At the r²SCAN level, Bi substituting for Ti (site 1 of 2) in gamma-Ti3O5 [C2/c] (1 in 12) shows a lattice parameter a of 10.06 angstrom, a lattice parameter b of 5.196 angstrom, a c of 7.210 angstrom, an average of the 6 shortest interatomic distances from the doping site of 2.309 angstrom and a volume change per atom of 3.848 %.
According to LDA, the (110) NbIr8 surface [I4/mmm] (thickness t = 11.6 Å) (remark: doubtful: it includes the strain energy of another functional's geometry) has a surface energy γ of 3.60 J m⁻².